First-principles data

Compound	Space group	Theory	Result
Mn3SnC	Pm-3m, #221	DFT-r2SCAN	PDOS(EF) of manganese 3d orbitals per eV per atom of Mn 0.99; PDOS(EF) of tin 5s orbitals per eV per atom of Sn 0.024; PDOS(EF) of tin 5p orbitals per eV per atom of Sn 0.39; PDOS(EF) of carbon 2p orbitals per eV per atom of C 0.15
RbTlPSe4	P21/m, #11	r²SCAN+rVV10	PDOS(EF) of thallium 6s orbitals per eV per atom of Tl 0.23; PDOS(EF) of thallium 6p orbitals per eV per atom of Tl 0.042; PDOS(EF) of phosphorus 3p orbitals per eV per atom of P 0.028; PDOS(EF) of selenium 4p orbitals per eV per atom of Se 0.88
Y5Al2Sn	I4/mcm, #140	DFT-r2SCAN	PDOS(EF) of yttrium 4d orbitals per eV per atom of Y 0.80; PDOS(EF) of aluminum 3p orbitals per eV per atom of Al 0.26; PDOS(EF) of tin 5s orbitals per eV per atom of Sn 0.005; PDOS(EF) of tin 5p orbitals per eV per atom of Sn 0.065
Mg2ScS3	P-3m1, #164	DFT-r2SCAN	PDOS(EF) of scandium 3d orbitals per eV per atom of Sc 1.24; PDOS(EF) of sulfur 3p orbitals per eV per atom of S 0.036